First-principles data

Formula & Symmetry & System & Theory & Result \\
\hline
KCo$_4$Te$_4$ & Amm2 & - & r2SCAN & maximum magnetic moment on an individual atom 2.09 μ_B; J$_s$ 0.00 T; lowest energy among non-FM spin configurations, referenced to FM -8 meV per magnetic atom \\
Ra$_3$Ba$_4$AcCoHf$_7$O$_{24}$ & P3 & - & r2SCAN & D$_{calc}$ 8.85 g/cm3; formation energy with respect to competing phases 36 meV/atom; atomization energy per atom 6.78 eV/atom \\
CsNa$_2$Sn$_3$Sb$_3$ & P3m1 & temperature: 600, bands: hse06, carriers: electrons, doping: 19 & AMSET without the carriers' screening of phonons (r2SCAN's bands fitted to HSE06's, with spin-orbit coupling) & n-type carrier mobility at 600 K computed with AMSET 102 cm² V⁻¹ s⁻¹; AMSET electron mobility along the second-best axis at 600 K 121 cm² V⁻¹ s⁻¹; fraction of electron scattering due to polar phonons in the pure crystal at 600 K 91 %; Fröhlich scattering rate for electrons in the pristine material at 600 K 53.0 per ps; AMSET-calculated mobility at 600 K for an electron concentration of 10¹⁹ cm⁻³ 86 cm² V⁻¹ s⁻¹; AMSET n-type conductivity at 600 K for n = 10¹⁹ cm⁻³ 153 S/cm \\
HgIn2Te4 & R3 & (21-31) surface & r2SCAN+rVV10 & surface formation energy 0.42 J/m2 \\
Li6SbTe2 & P-3m1 & - & r2SCAN+D4 & magnetic moment 0.03 μB per atom \\
Ti$_7$MoN$_8$ & Fm-3m & - & r2SCAN & formation energy with respect to competing phases 29 meV/atom; density of states at the Fermi level 0.40 per eV per atom \\
Li$_2$GeSe$_3$ & Cc & - & r2SCAN+rVV10 & ΔH$_f$ -0.89 eV/atom \\
Cs$_2$Bi$_2$V$_2$MoO$_{12}$ & Cc & - & G₀W₀@r2SCAN (with r2SCAN's spin-orbit coupling added) & calculated spin-orbit-corrected G0W0 minimum direct gap 4.73 eV; calculated energy of the minimum direct gap above E$_g$ in G₀W₀ with SO coupling 0.02 eV \\